Calculated properties

Formula  Space group  Functional  Result
Gd3(BO3)S3  P-1  r²SCAN shifted to the HSE06 gap  n(589 nm) at 14° from c 2.41; refractive index n at 17° from [100] (λ = 589 nm) 2.45; refractive index at 589 nm in a direction 12° from the b axis 2.48
Ba2InAsO  P21/m  r²SCAN+rVV10  mean Bader charge on barium atoms 1.37 e; mean Bader charge on indium atoms 0.16 e; mean Bader charge on arsenic atoms -1.48 e; mean Bader charge on oxygen atoms -1.41 e